First-principles data

r²SCAN molecular dynamics predicts that the recoil ejection of Al from the surface of (110)-oriented aluminum with 1.1 × 10¹⁴ oxygen atoms/cm² added to its bare surface (out-of-plane outward kick to Al, recoil energy 5.551 eV, surface bonds 6 Al-Al and 1 Al-O, 0.43 Å below the highest atom, 0.90 nm² cell, T 0 K, one MD run) has a force pulling the Al back (at 73.67 fs) of 1.03 eV/Å, a force pulling the Al back (at 91.44 fs) of 0.50 eV/Å and a force pulling the Al back (at 112.44 fs) of 0.31 eV/Å.